Simulation summary

- amorphous ternary oxide containing gallium and zinc in a mole ratio of 1 to 1, O atom (bonded to 1 Ga and 2 Zn; 3.13 Å from the defect) at interstitial H (charge -1; as H on metal; nearest metals Zn at 1.6 Å, Ga at 2.1 Å, Ga at 2.4 Å, Zn at 3.0 Å and Zn at 3.1 Å): DFT (r2SCAN) (remark: such values missed their lab check; a learned potential made the glass; usually not the lowest form at this charge) C_Q (e²qQ/h) of ¹⁷O 4.95 MHz, EFG asymmetry parameter η 0.72
- amorphous In-Zn oxide (In:Zn = 1:1), O atom (neighbours In at 2.04 Å (which has 5 O), In at 2.12 Å (5 O), In at 2.27 Å (6 O); 3.03 Å from the defect) at an O vacancy (charge +2; the missing O was bonded to 4 In; nearest metals In at 2.6 Å, In at 2.7 Å, In at 2.7 Å, In at 2.8 Å and Zn at 3.4 Å): LAK on r2SCAN geometries (remark: such values missed their lab check; a learned potential made the glass; includes a lasting rearrangement of the glass) C_Q (e²qQ/h) of ¹⁷O 3.07 MHz, EFG asymmetry parameter η 0.66
- In-Ga-Zn oxide (amorphous, 2:1:2 metal atomic ratio), O atom (bonded to 2 In and 1 Zn; 3.48 Å from the defect) at interstitial H (charge +1; as a hydroxyl; nearest metals Zn at 2.4 Å, In at 2.7 Å, In at 2.7 Å, In at 2.8 Å and Zn at 2.9 Å): HSE06 on r2SCAN geometries (remark: such values missed their lab check; a learned potential made the glass) C_Q (e²qQ/h) of ¹⁷O 4.79 MHz
- In-Ga-Zn oxide (amorphous, 3:1:2 metal atomic ratio), O atom (bonded to 1 In, 1 Ga and 2 Zn; 3.17 Å from the defect) at interstitial H (charge -1; as H on metal; nearest metals In at 1.9 Å, In at 2.0 Å, Zn at 2.3 Å, Zn at 2.8 Å and In at 3.2 Å): HSE06 on r2SCAN geometries (remark: such values missed their lab check; a learned potential made the glass; usually not the lowest form at this charge; the sign means little, as η is near 1) C_Q (e²qQ/h) of ¹⁷O -2.29 MHz
- In-Ga-Zn oxide (amorphous, 1:4:1 metal atomic ratio), O atom (bonded to 1 In and 2 Ga; 2.68 Å from the defect) at an O vacancy (charge 0; the missing O was bonded to 1 In and 2 Ga; nearest metals Ga at 1.8 Å, In at 1.8 Å, Ga at 2.6 Å, Ga at 3.3 Å and Ga at 3.3 Å): DFT (r2SCAN) (remark: such values missed their lab check; a learned potential made the glass) C_Q (e²qQ/h) of ¹⁷O -4.47 MHz, EFG asymmetry parameter η 0.70
- amorphous In-Ga-Zn oxide (In:Ga:Zn = 10:1:1), O atom (bonded to 3 In and 1 Zn at 2.02 to 2.33 Å), defect-free, quenched sample 5: HSE06 on r2SCAN geometries (remark: such values missed their lab check; a learned potential made the glass) C_Q (e²qQ/h) of ¹⁷O 2.40 MHz
- a-InGaZnO4 obtained at a quenching rate of 3 K ps⁻¹, O atom (bonded to 1 In, 1 Ga and 1 Zn; 3.53 Å from the defect) at interstitial H (charge -1; as a hydroxyl; nearest metals Ga at 2.4 Å, Zn at 2.4 Å, In at 2.5 Å, In at 2.8 Å and Ga at 3.3 Å): HSE06 on r2SCAN geometries (remark: such values missed their lab check; a learned potential made the glass; it may ionize in a larger cell; metals trap two of the electrons, and in HSE06 such forms are almost never as stable as charge +1; includes a lasting rearrangement of the glass) C_Q (e²qQ/h) of ¹⁷O 3.68 MHz
- amorphous ternary oxide containing gallium and zinc in a mole ratio of 2 to 1, O atom (bonded to 2 Ga and 1 Zn; 3.29 Å from the defect) at an O vacancy holding one H (charge +1; as H on metal; the missing O was bonded to 2 Ga and 2 Zn; nearest metals Ga at 2.2 Å, Zn at 2.4 Å, Ga at 2.4 Å, Zn at 2.6 Å and Ga at 3.5 Å): LAK on r2SCAN geometries (remark: such values missed their lab check; a learned potential made the glass) C_Q (e²qQ/h) of ¹⁷O 4.23 MHz
- In-Ga-Zn oxide (amorphous, 5:1:6 metal atomic ratio), O atom (bonded to 1 In, 1 Ga and 1 Zn; 3.94 Å from the defect) at an O vacancy holding one H (charge +1; as H on metal; the missing O was bonded to 3 In; nearest metals In at 2.1 Å, In at 2.3 Å, In at 2.5 Å, Zn at 3.4 Å and In at 3.5 Å): DFT (r2SCAN) (remark: such values missed their lab check; a learned potential made the glass) C_Q (e²qQ/h) of ¹⁷O 2.69 MHz, EFG asymmetry parameter η 0.81
- amorphous ternary oxide containing indium and zinc in a mole ratio of 2 to 1, O atom (bonded to 3 In and 1 Zn; 3.54 Å from the defect) at interstitial H (charge +1; as a hydroxyl; nearest metals In at 2.6 Å, In at 2.7 Å, In at 2.7 Å, Zn at 2.8 Å and In at 2.9 Å): LAK on r2SCAN geometries (remark: such values missed their lab check; a learned potential made the glass; includes a lasting rearrangement of the glass) C_Q (e²qQ/h) of ¹⁷O 1.21 MHz
- In-Ga-Zn oxide (amorphous, 1:1:4 metal atomic ratio), O atom (of a hydroxyl; neighbours Zn at 2.03 Å (which has 4 O), Zn at 2.12 Å (5 O), In at 2.14 Å (5 O); H at 0.995 Å; 1.0 Å from the defect) at interstitial H (charge +1; as a hydroxyl; nearest metals Zn at 2.4 Å, Zn at 2.4 Å, Zn at 2.4 Å, Zn at 2.6 Å and In at 2.7 Å): HSE06 on r2SCAN geometries (remark: such values missed their lab check; a learned potential made the glass; includes a lasting rearrangement of the glass) C_Q (e²qQ/h) of ¹⁷O -4.62 MHz, EFG asymmetry parameter η 0.75
- In-Ga-Zn oxide (amorphous, 3:1:1 metal atomic ratio), O atom (bonded to 2 In and 3 Zn; to 2 In and 2 Zn without the defect; 3.58 Å from the defect) at interstitial H (charge -1; as H on metal; nearest metals Zn at 1.7 Å, In at 1.8 Å, Zn at 2.8 Å, Ga at 3.1 Å and In at 3.2 Å): DFT (r2SCAN) (remark: such values missed their lab check; a learned potential made the glass; usually not the lowest form at this charge) C_Q (e²qQ/h) of ¹⁷O 2.73 MHz, EFG asymmetry parameter η 0.78
- amorphous ternary oxide containing indium and gallium in a mole ratio of 1 to 5, O atom (bonded to 3 Ga; 3.74 Å from the defect) at an O vacancy with one H 2.8 Å away (charge -1; as H on metal; the missing O was bonded to 3 Ga; the metals nearest to the vacant site are Ga at 1.5 Å, Ga at 1.7 Å, Ga at 2.2 Å, Ga at 3.2 Å and Ga at 3.3 Å): HSE06 on r2SCAN geometries (remark: such values missed their lab check; a learned potential made the glass; metals trap two of the electrons, and in HSE06 such forms are almost never as stable as charge +1; the sign means little, as η is near 1) C_Q (e²qQ/h) of ¹⁷O -1.95 MHz
- amorphous ternary oxide containing indium and zinc in a mole ratio of 5 to 1, O atom (bonded to 2 In and 2 Zn; 3.12 Å from the defect) at an O vacancy holding one H (charge -1; as H on metal; the missing O was bonded to 4 In; nearest metals In at 1.9 Å, In at 2.0 Å, In at 2.3 Å, In at 2.9 Å and Zn at 3.7 Å): LAK on r2SCAN geometries (remark: such values missed their lab check; a learned potential made the glass; it may ionize in a larger cell; metals trap two of the electrons, and in HSE06 such forms are almost never as stable as charge +1) C_Q (e²qQ/h) of ¹⁷O 1.90 MHz
- In-Ga-Zn oxide (amorphous, 1:3:6 metal atomic ratio), O atom (bonded to 1 Ga and 2 Zn; 3.67 Å from the defect) at an O vacancy holding one H (charge -1; as H on metal; the missing O was bonded to 2 Ga and 2 Zn; nearest metals Zn at 1.8 Å, Zn at 2.2 Å, Ga at 2.7 Å, Ga at 3.1 Å and Ga at 3.4 Å): DFT (r2SCAN) (remark: such values missed their lab check; a learned potential made the glass; it may ionize in a larger cell; metals trap two of the electrons, and in HSE06 such forms are almost never as stable as charge +1) C_Q (e²qQ/h) of ¹⁷O 4.44 MHz, EFG asymmetry parameter η 0.74
- amorphous ternary oxide containing indium and zinc in a mole ratio of 1 to 3, O atom (bonded to 2 In and 2 Zn; 3.15 Å from the defect) (the lower in coupling of 2 such) at an O vacancy holding one H (charge -1; as H on metal; the missing O was bonded to 2 In and 1 Zn; nearest metals Zn at 1.9 Å, In at 2.1 Å, In at 2.2 Å, Zn at 2.6 Å and Zn at 2.9 Å): DFT (r2SCAN) (remark: such values missed their lab check; a learned potential made the glass; it may ionize in a larger cell; metals trap two of the electrons, and in HSE06 such forms are almost never as stable as charge +1) C_Q (e²qQ/h) of ¹⁷O 1.84 MHz, EFG asymmetry parameter η 0.57
- amorphous Ga2O3 (a-Ga2O3), O atom (bonded to 3 Ga; 3.62 Å from the defect) at an O vacancy holding one H (charge -1; as H on metal; the missing O was bonded to 3 Ga; nearest metals Ga at 1.7 Å, Ga at 1.9 Å, Ga at 2.1 Å, Ga at 3.1 Å and Ga at 3.3 Å): DFT (r2SCAN) (remark: such values missed their lab check; a learned potential made the glass; metals trap two of the electrons; includes a lasting rearrangement of the glass) C_Q (e²qQ/h) of ¹⁷O 5.81 MHz, EFG asymmetry parameter η 0.52
- amorphous In-Ga-Zn oxide (In:Ga:Zn = 3:2:1), O atom (bonded to 4 In; 3.80 Å from the defect) at an O vacancy holding one H (charge -1; as H on metal; the missing O was bonded to 4 In; nearest metals In at 1.9 Å, In at 2.1 Å, In at 2.4 Å, In at 2.9 Å and Ga at 3.5 Å): HSE06 on r2SCAN geometries (remark: such values missed their lab check; a learned potential made the glass; it may ionize in a larger cell; metals trap two of the electrons, and in HSE06 such forms are almost never as stable as charge +1) C_Q (e²qQ/h) of ¹⁷O 3.50 MHz
- amorphous ternary oxide containing indium and gallium in a mole ratio of 1 to 2, O atom (neighbours Ga at 1.88 Å (which has 4 O), Ga at 1.93 Å (4 O), In at 2.15 Å (5 O); 2.35 Å from the defect) at interstitial H (charge -1; as H on metal; nearest metals Ga at 1.6 Å, Ga at 1.8 Å, Ga at 2.9 Å, Ga at 3.1 Å and In at 3.2 Å): HSE06 on r2SCAN geometries (remark: such values missed their lab check; a learned potential made the glass; usually not the lowest form at this charge; includes a lasting rearrangement of the glass) C_Q (e²qQ/h) of ¹⁷O 4.18 MHz, EFG asymmetry parameter η 0.46
- amorphous In-Ga oxide (In:Ga = 1:1), O atom (bonded to 3 In and 1 Ga; 3.20 Å from the defect) at interstitial H (charge +1; as a hydroxyl; nearest metals Ga at 2.4 Å, Ga at 2.5 Å, In at 2.6 Å, In at 2.6 Å and In at 2.7 Å): DFT (r2SCAN) (remark: such values missed their lab check; a learned potential made the glass) C_Q (e²qQ/h) of ¹⁷O -3.28 MHz, EFG asymmetry parameter η 0.28
- amorphous ternary oxide containing indium and zinc in a mole ratio of 1 to 2, O atom (bonded to 2 In and 2 Zn; 3.54 Å from the defect) at interstitial H (charge -1; as a hydroxyl; nearest metals Zn at 2.2 Å, In at 2.5 Å, Zn at 2.5 Å, Zn at 2.6 Å and Zn at 2.7 Å): DFT (r2SCAN) (remark: such values missed their lab check; a learned potential made the glass; it may ionize in a larger cell; metals trap two of the electrons, and in HSE06 such forms are almost never as stable as charge +1; includes a lasting rearrangement of the glass) C_Q (e²qQ/h) of ¹⁷O 1.61 MHz, EFG asymmetry parameter η 0.80
- In-Ga-Zn oxide (amorphous, 2:3:1 metal atomic ratio), O atom (neighbours Ga at 1.85 Å (which has 4 O), Zn at 2.02 Å (4 O), Ga at 2.15 Å (6 O), In at 2.17 Å (5 O); 3.77 Å from the defect) at an O vacancy (charge +2; the missing O was bonded to 1 In, 2 Ga and 1 Zn; nearest metals In at 2.0 Å, Ga at 2.0 Å, Zn at 2.2 Å, Ga at 2.4 Å and Ga at 3.4 Å): DFT (r2SCAN) (remark: such values missed their lab check; a learned potential made the glass; includes a lasting rearrangement of the glass) C_Q (e²qQ/h) of ¹⁷O -2.21 MHz, EFG asymmetry parameter η 0.21
- In-Ga-Zn oxide (amorphous, 4:1:1 metal atomic ratio), O atom (bonded to 3 In at 2.05 to 2.14 Å), non-defective cell, melt-quench realization 5: DFT (r2SCAN) (remark: such values missed their lab check; a learned potential made the glass) C_Q (e²qQ/h) of ¹⁷O 2.98 MHz, EFG asymmetry parameter η 0.60
- amorphous ternary oxide containing gallium and zinc in a mole ratio of 5 to 1, O atom (bonded to 3 Ga at 1.86 to 1.89 Å), non-defective cell, melt-quench realization 3: DFT (r2SCAN) (remark: such values missed their lab check; a learned potential made the glass) C_Q (e²qQ/h) of ¹⁷O 5.89 MHz, EFG asymmetry parameter η 0.26